{"formula": "Bi₄O₅F₂", "sg": "P2₁, No. 4", "xc": "DD-RSH-CAM with spin-orbit coupling", "computed smallest vertical gap relative to the band gap Eg, both from DD-RSH-CAM [eV]": 0.08}
{"formula": "TaAgCs₂TeS₃", "sg": "Cc, No. 9", "xc": "r2SCAN+rVV10", "ΔHf [eV per atom]": -1.14}
{"formula": "Hf₃ScCsN₅", "sg": "R3m, No. 160", "xc": "DFT (r2SCAN)", "volume per atom [Å³/atom]": 13.7}
{"formula": "GaRu₂Sc", "sg": "Fm3̄m, No. 225", "case": "(100) surface", "xc": "DFT (r2SCAN)", "surface energy [J m⁻²]": 1.81}
{"formula": "MgBeTe2", "sg": "Pna21", "xc": "hybrid DFT (HSE06)", "computed min. direct gap [eV]": 3.26}
{"formula": "TaNi5Te2", "sg": "I4/mmm", "xc": "r2SCAN+rVV10", "net magnetization [μ_B/atom]": 0.00}
{"formula": "Sc₂BiSbO₆", "sg": "R3, No. 146", "xc": "DFT (r2SCAN)", "G-modulus [GPa]": 38, "Young's modulus [GPa]": 88}
{"formula": "Ag₂Os₃Er₅", "sg": "P4/mmm, No. 123", "xc": "DFT (r2SCAN)", "volume per atom [Å³/atom]": 20.5}
{"formula": "Al₇Ga₈Cu₁₅BiAgTe₃₂", "sg": "P1, No. 1", "xc": "HSEsol", "volume per atom [Å³/atom]": 27.3}
{"formula": "Ca2Y2Mn2O9", "sg": "P321", "xc": "hybrid DFT (HSE06)", "computed min. direct gap [eV]": 3.91, "density ρ [g/cm³]": 4.73, "energy relative to the most stable decomposition products [meV per atom]": 84}
{"formula": "wurtzite MnO", "sg": "P63mc", "case": "(11-20) surface", "xc": "r2SCAN+U", "surface energy [J m⁻²]": 1.14}
{"formula": "HfAl₂O₅", "sg": "Cmcm, No. 63", "xc": "HSEsol", "ΔHf [eV per atom]": -3.34}
{"formula": "Nb₃Cl₇", "sg": "Cmce, No. 64", "xc": "r2SCAN+rVV10", "G-modulus [GPa]": 23, "Young's modulus [GPa]": 55}
{"formula": "Mg₄Sr₂SbAs₃", "sg": "P3̄m1, No. 164", "xc": "r2SCAN+rVV10", "G-modulus [GPa]": 37, "Young's modulus [GPa]": 89}
{"formula": "BaTh2N3F", "sg": "Pnma", "xc": "hybrid DFT (HSE06)", "computed VBM–CBM gap [eV]": 2.62}
{"formula": "Na2BeSiSe4", "sg": "C2", "case": "(011) surface", "xc": "DFT (r2SCAN)", "surface energy [J m⁻²]": 0.31}